At the optB86b-vdW level, bismuth iodide (BiI<sub>3</sub>) (#63) shows an E<sub>f</sub> of -0.38 eV/atom. Experiment gives BiI3 (R-3) a formation enthalpy of -150 kJ/mol, or -0.389 eV/atom (298 K). At the r²SCAN level, Na2ZnS2 (Ibam) shows an E<sub>f</sub> of -1.17 eV/atom. At the r2SCAN+rVV10 level, AsNSr<sub>3</sub> (#62) shows an E<sub>f</sub> of -1.14 eV/atom. At the GGA-PBEsol level, BiBrCaO<sub>2</sub> (#65) shows an E<sub>f</sub> of -1.98 eV/atom.